Simulation summary

[EAM (force field)] TiAg3 (Imm2) (remark: doubtful: the cell and its end members may not have kept one structure): ΔE_mix vs. P63/mmc Ti and P63/mmc Ag = -4.288 meV per atom